First-principles data

Al1 Mg1 Y1 in P6₃/mmc by OFR2 -> volume 23.0 Å³/atom
Ag2 Sr1 Zn1 in R3m by MACE-MPA-0 (machine-learned potential) -> volume 25.0 Å³/atom
Al3 Co2 Ti1 in P4/mmm by PET-OMat-S (machine-learned potential) -> volume 13.1 Å³/atom
Nb3 Pd2 Zr5 in Amm2 by PET-MAD-S 1.6 (machine-learned potential) -> volume 19.8 Å³/atom